CuThAsO (space group P4/nmm, no. 129) was studied in r2SCAN, where its ΔH$_f$ equals -2.11 eV/atom.

SnGe$_2$S$_6$ (space group Ccce, no. 68) was studied in vdW-DF3-opt2, where its ΔH$_f$ equals -0.33 eV/atom.

Within LDA, Pb3Cl2F4 (space group I4/mmm) is found to have a ΔH$_f$ of -2.15 eV/atom.

Within r2SCAN, TaNaO$_2$ (space group P6$_3$/mmc, no. 194) is found to have a ΔH$_f$ of -2.44 eV/atom.

NaCaAs (space group F-43m) was studied in r2SCAN+rVV10, where its ΔH$_f$ equals -1.04 eV/atom.

IrRh$_2$Re (space group Cmcm, no. 63) was studied in r2SCAN, where its ΔH$_f$ equals -0.12 eV/atom.

TiLa$_3$Sb$_5$ (space group P6$_3$/mcm, no. 193) was studied in r2SCAN+rVV10, where its ΔH$_f$ equals -1.19 eV/atom.

Cu$_2$SrSiSe$_4$ (space group Ama2, no. 40) was studied in r2SCAN+rVV10, where its ΔH$_f$ equals -0.88 eV/atom.

Within r2SCAN+rVV10, PbWTa$_5$ (space group P4/nmm, no. 129) is found to have a ΔH$_f$ of 0.06 eV/atom.

Within r2SCAN+D4, CuKrAt (space group P4/nmm, no. 129) is found to have a ΔH$_f$ of -0.01 eV/atom.

Li2PbZnO4 (space group I-4) was studied in r2SCAN, where its ΔH$_f$ equals -1.57 eV/atom.

Within r2SCAN, AlLiO$_2$ (space group P6$_3$mc, no. 186) is found to have a ΔH$_f$ of -2.96 eV/atom. Experiment gives AlLiO2 (phase not stated) a formation enthalpy of -1188.7 kJ/mol, or -3.0799 eV/atom (298 K).

Within r2SCAN, Ca$_3$SrO$_4$ (space group Pm-3m, no. 221) is found to have a ΔH$_f$ of -3.11 eV/atom.

Cd$_2$K$_2$O$_3$ (space group P2$_1$/c, no. 14) was studied in r2SCAN+rVV10, where its ΔH$_f$ equals -1.32 eV/atom.

GaIrMg (space group Pnma, no. 62) was studied in PBEsol, where its ΔH$_f$ equals -0.42 eV/atom.

Rh$_4$LaCsP$_4$ (space group P4/mmm, no. 123) was studied in r2SCAN, where its ΔH$_f$ equals -1.00 eV/atom.

Rb2PdH6 (space group Fm-3m) was studied in r2SCAN, where its ΔH$_f$ equals -0.28 eV/atom.

RuSc$_2$Li (space group Fm-3m, no. 225) was studied in r2SCAN+rVV10, where its ΔH$_f$ equals -0.33 eV/atom.

Within r2SCAN+rVV10, Ba$_2$SrO$_6$ (space group Immm, no. 71) is found to have a ΔH$_f$ of -2.15 eV/atom.

Within r2SCAN, LiPt2Al (space group Fm-3m) is found to have a ΔH$_f$ of -0.99 eV/atom.

Within HSE06, HgCu$_{15}$La$_{16}$O$_{15}$S$_{16}$F (space group I-4, no. 82) is found to have a ΔH$_f$ of -2.20 eV/atom.

AcIr3B2 (space group P6/mmm) was studied in r2SCAN, where its ΔH$_f$ equals -0.60 eV/atom.

Within r2SCAN, Ir$_3$PaB$_2$ (space group P6/mmm, no. 191) is found to have a ΔH$_f$ of -0.72 eV/atom.

AlAuAc (space group Pnma, no. 62) was studied in r2SCAN, where its ΔH$_f$ equals -0.71 eV/atom.

InPt$_2$Pd$_2$ (space group C2/m, no. 12) was studied in r2SCAN, where its ΔH$_f$ equals -0.37 eV/atom.

TaRe2Si2 (space group I4/mmm) was studied in r2SCAN, where its ΔH$_f$ equals -0.46 eV/atom.

Within r2SCAN+rVV10, Cd$_3$HgLi$_8$Cl$_{16}$ (space group C2/m, no. 12) is found to have a ΔH$_f$ of -1.73 eV/atom.

ThZn$_2$Ge$_4$O$_{12}$ (space group P4/nbm, no. 125) was studied in r2SCAN, where its ΔH$_f$ equals -2.14 eV/atom.

cubic CeP$_2$O$_7$ was studied in r2SCAN, where its ΔH$_f$ equals -2.78 eV/atom.

Within r2SCAN+rVV10, ZnThPN (space group R-3m, no. 166) is found to have a ΔH$_f$ of -1.37 eV/atom.

Ni$_{31}$Si$_{12}$ (space group P321, no. 150) was studied in r2SCAN, where its ΔH$_f$ equals -0.47 eV/atom. When it is measured, the formation enthalpy is -1850 kJ/mol.

Within r2SCAN+rVV10, PbAs$_2$O$_6$ (space group P-31m, no. 162) is found to have a ΔH$_f$ of -1.45 eV/atom.